DFT results

Compound & Space group & Case & Theory & Remark & Result & experimental value \\
\hline
indium gallium nitride (In₃Ga₂N₅) & Cm & -0.75% uniaxial strain parallel to [010] & GGA-PBEsol & - & volume 13.7 Å³/atom & - \\
Ag₅Cl₃I₂ & Immm & +3% (001) biaxial strain & GFN1-xTB (tight binding) & doubtful & hole effective mass (harmonic mean over directions) 0.637 mₑ & - \\
S₃SeTiW & P3m1 & +1.5% (0001) biaxial strain & GGA-PBE & doubtful & electronic density of states near the Fermi level (within about 0.2 eV) 0.272 states/eV per atom & - \\
HfSb & Pm-3m & - & GGA-PBEsol & - & electronic density of states near the Fermi level (within about 0.2 eV) 1.038 states/eV per atom; average Fermi velocity 4.588 10⁵ m/s & - \\
LiLaBi2O7 & I-4m2 & +5.4% shear strain between [100] and [001] & GGA-PBE & - & E_strained − E_unstrained 2.969 meV/atom; shear stress σs 1.089 GPa & - \\
Ru4Mn3 & R3 & at 10 GPa & r²SCAN & doubtful & magnetic moment 1.01 Bohr magnetons per atom & - \\
zinc-blende GeSi & F4̄3m & - & GGA-PBEsol & - & G_Hill 57.34 GPa; E_Hill 139.5 GPa; relative energy vs. the wurtzite polymorph -11.98 meV/atom; Poisson's ratio (Hill) 0.217; Vickers hardness (empirical model) 8.658 GPa & - \\
zinc cadmium tungsten oxide (ZnCdW₂O₈) & P2 & +1.6% uniaxial strain parallel to [100] & GGA-PBE & - & volume 12.4 Å³/atom & - \\
calcium cobalt oxide (CaCoO₃) & Pm3̄m & under 8 GPa & GGA-PBEsol & - & volume 9.8 Å³/atom & - \\
spinel O₄V₃ & - & - & GGA-PBEsol & doubtful: the cells may be in different spin or electronic states, so their differences needn't come from the stated change & minimum first-shell distance around V 1.866 Å & - \\
h-BN & - & - & rev-vdW-DF2 & doubtful & hole effective mass (harmonic mean over directions) 0.987 mₑ & - \\
CaMg₄Mn intermetallic & P6̄m2 & - & GGA-PBE & - & magnetic moment 0.64 Bohr magnetons per atom & - \\
scandium bismuth iron oxide (ScBiFe₂O₆) & R3 & - & MACE-MPA-0 (machine-learned potential) & not the ground state & elastic stiffness coefficient c44 51.08 GPa; Poisson's ratio (Hill) 0.319; polycrystalline longitudinal sound velocity 5.713 km/s; polycrystalline shear wave velocity 2.946 km/s; θD^el 425.9 K & - \\
SbBP2 & P-3m1 & - & LDA & doubtful: it includes the strain energy of another functional's geometry & formation energy 0.04 eV/atom & - \\
indium gallium selenide (InGaSe₂) & - & two-dimensional crystal, +1% in-plane biaxial strain & GGA-PBEsol & - & electron affinity χ 4.29 eV & - \\
Ag₃CuIn₄ intermetallic & Pmm2 & +0.75% (001) biaxial strain & PET-OMat-S (machine-learned potential) & - & volume 20.9 Å³/atom & - \\
indium gallium aluminum nitride (In₂Ga₅AlN₈) & Cm & +3% (100) biaxial strain & HSE06@PBE & - & calculated lowest direct bandgap 2.213 eV & - \\
rock-salt AgI & - & -0.8% (001) biaxial strain & HSE06@PBE & - & calculated Eg 1.40 eV & unstrained AgI (phase not stated): band gap 2.8 eV (298 K) \\
potassium lanthanum tin oxide (KLaSn₂O₆) & P4/mmm & +2% (110) biaxial strain & r2SCAN+rVV10 & - & conduction-band effective mass 0.23 mₑ & - \\
tungsten chromium oxide (WCrO₆) & - & two-dimensional crystal & GGA-PBEsol & - & average nearest-neighbor distance 1.718 Å; thickness excluding van der Waals radii 6.087 Å; length of lattice vector a 3.581 Å; b lattice parameter 3.837 Å; average distance from the Cr site to its 5 nearest neighbors 1.834 Å & - \\
indium gallium aluminum selenide (In₂GaAlSe₆) & Cm & - & GGA-PBE & - & calculated Eg 1.02 eV & - \\
chromium iron boride (CrFeB₄) & P6̄m2 & -1% uniaxial strain parallel to [11̄00] & PET-OMat-S (machine-learned potential) & - & volume 7.8 Å³/atom & - \\
indium gallium aluminum arsenide (InGaAlAs₃) & P3m1 & - & r2SCAN+D3(BJ) & - & lowest optical phonon frequency at Γ (imaginary shown as negative) 46.99 cm⁻¹ & - \\
SnReSSe3 & P3m1 & -2% biaxial strain in the (0001) plane & PBE+D3(BJ) & - & calculated Eg 0.00 eV & - \\
CsCl-type BrCs & - & +2.4% (110) biaxial strain & GW (G0W0 from PBE) & - & calculated lowest direct bandgap 6.769 eV & unstrained BrCs (Pm-3m): band gap 7.18 eV \\
Sr2TiMnO6 & Fm-3m & +1.8% shear strain between [001] and [110] & LDA & - & average nearest-neighbor distance 2.033 Å; minimum first-shell distance around Sr 2.665 Å; longest center-to-vertex distance in the Sr coordination polyhedron 2.704 Å & - \\
Li2BiNbO6 & P4/m & - & LAK & - & calculated Eg 0.32 eV & - \\
hafnium niobium nitride (HfNb₅N₆) & R32 & - & SCAN & - & electronic density of states near the Fermi level (within about 0.4 eV) 0.269 states/eV per atom & - \\
FeCoPtNi intermetallic & Pmmm & +0.8% (010) biaxial strain & revTPSS & - & electronic density of states near the Fermi level (within about 0.2 eV) 0.550 states/eV per atom; average Fermi velocity 4.369 10⁵ m/s; DOS spin polarization near EF -34.76 %; maximum atom-resolved spin moment 2.914 μ_B & - \\
lead titanium hafnium oxide (PbTi₂HfO₆) & P4/mmm & - & HSE06 & - & calculated Eg 0.00 eV & - \\
Cl₂SeSr₂ & Ibam & - & PET-MAD-S 1.6+D3(BJ) (machine-learned potential) & without LO-TO splitting & highest optical phonon frequency at Γ 218 cm⁻¹ & - \\
Sb₂SeTe & P3m1 & - & rev-vdW-DF2 & doubtful: the gap is so narrow that the bands may be crossed or inverted & calculated Eg 0.09 eV & - \\